Task: estimate the LDA result for Co2Pt(100) [#62] (10.3 Å film) (remark: doubtful: it includes the strain energy of another functional's geometry).
Answer: surface energy σ 3.0 J/m²

Q: What does LDA give for SrCa2Au(110) [#99] (8.0 Å film) (remark: doubtful: it includes the strain energy of another functional's geometry)?
A: The surface energy σ is 0.7 J/m².

Q: What does HSE06 give for Mg2ZrTi(110) [#99] (6.3 Å film) (remark: doubtful: it includes the strain energy of another functional's geometry)?
A: The surface energy σ is 1.4 J/m².

Q: What does r2SCAN give for RbI3(001) [#62] (14.7 Å film)?
A: The surface energy σ is 0.1 J/m².

Q: What does SevenNet-0 (machine-learned potential) give for the (10-11) surface of Mo6Cr7 [R-3m] (4.1 Å film)?
A: The surface energy σ is 2.6 J/m².

Task: estimate the MACE-MPA-0+D3(BJ) (machine-learned potential) result for the (010) surface of BeZnTe2 [Pna21] (8.2 Å film).
Answer: surface energy σ 0.5 J/m²

Q: What does PBEsol give for HoCuS2(100) [#62] (6.7 Å film) (remark: not the ground state)?
A: The surface energy σ is 0.6 J/m².

Task: estimate the HSE06 result for ZrRh3Zn2(10-10) [#164] (3.8 Å film) (remark: doubtful: it includes the strain energy of another functional's geometry).
Answer: surface energy σ 2.1 J/m²

Task: estimate the r²SCAN+D3(BJ)-ATM result for KCuO2(100) [#63] (8.9 Å film).
Answer: surface energy σ 0.4 J/m²

Task: estimate the r²SCAN+SOC result for the (311) surface of L12 TiIr3 [Pm-3m] (3.5 Å film) (remark: doubtful: it includes the strain energy of another functional's geometry).
Answer: surface energy σ 3.2 J/m²

Q: What does r2SCAN give for RbSnInCl6(11-20) [#149] (7.0 Å film)?
A: The surface energy σ is 0.1 J/m².

Q: What does EAM (force field) give for TiTaMo3(010) [#42] (9.1 Å film)?
A: The surface energy σ is 2.0 J/m².

Task: estimate the HSE12 result for the (11-20) surface of Cs4RbCuSb2 [R-3m] (12.7 Å film) (remark: doubtful: it includes the strain energy of another functional's geometry).
Answer: surface energy σ 0.2 J/m²

Task: estimate the r2SCAN result for Sr2CaAu(001) [#62] (10.7 Å film).
Answer: surface energy σ 0.6 J/m²

Q: What does PBEsol give for Sc6Zn5Sn(010) [#65] (7.1 Å film)?
A: The surface energy σ is 1.5 J/m².

Q: What does r2SCAN give for IrSi(010) [#14] (6.8 Å film)?
A: The surface energy σ is 2.1 J/m².